Task: estimate the SevenNet-0 (machine-learned potential) result for N replacing C in TiTaC₂ (I4₁/amd) (1 in 16).
Answer: substitutional energy -1.38 eV

Q: What does r²SCAN+SOC give for Zn substituting for Ge in Sc4Ir7Ge6 (Im-3m) (1 in 12)?
A: The substitutional energy is 0.94 eV.

Q: What does DFT-r2SCAN give for Sb substituting for Sn (next to 4 Ag, 2 Cu and 8 Ni) in Ni8AgCu3Sn4 (P4/mmm) (1 in 8)?
A: The substitutional energy is 0.17 eV.

Q: What does PET-OMat-S (machine-learned potential) give for Cd replacing Ag (site 2 of 2) in AuAg₂GeSe₄ (I4̄) (1 in 8)?
A: The substitutional energy is -1.00 eV.